RuCoNiSi6 (P3m1) by PW91 => formation energy from the elements -0.34 eV per atom
trigonal AlSc<sub>2</sub>N<sub>3</sub> (P-3m1) by LDA => formation energy from the elements -2.03 eV per atom
rhombohedral ordered Hg<sub>0.5</sub>Zn<sub>0.5</sub>S<sub>0.5</sub>Se<sub>0.5</sub> (R3m) by PBE => calculated bandgap energy 0.15 eV
tetragonal MnAu<sub>4</sub>O<sub>4</sub> (I-42m), +1.5% [001] uniaxial strain, lateral dimensions fixed by MACE-MPA-0 (machine-learned potential) => strain energy per atom 0.896 meV atom⁻¹, uniaxial normal stress (compression negative) 1.221 GPa